Simulation summary

Calculations on hexagonal K5NaS3 (P-62m) with DFT (PBE) yield a mass density of 1.719 g/cm3, a mean nearest-neighbour (NN) spacing of 2.985 angstrom, a lattice constant a of 8.659 angstrom, a c lattice constant of 4.681 angstrom and an average distance from the S site to the atoms in its nearest-neighbour shell of 2.638 angstrom.
Calculations on monoclinic PtNi7Ge7Si (Cm) (+1.6% equibiaxial strain in (001), other strain components zero) with DFT (PBE) yield a theoretical electronic band gap of 0.00 eV.
With PBEsol+D3, we obtain for rhombohedral GaAlO3 (R-3) (+1.6% equibiaxial strain in (0001), other strain components zero) an elastic strain energy of 8.277 meV/atom and an average of the two in-plane principal stresses (tension taken as positive) of 8.716 GPa.
With PBE+D3(BJ), we obtain for hexagonal VWS4 (P-6m2) an enthalpy of formation of -0.97 eV/atom.